crystal & space group & functional & enthalpy of formation [eV per atom] \\
\hline
AgHg2InSe4 & I-42m & PET-MAD-S 1.6 (machine-learned potential) & -0.4 \\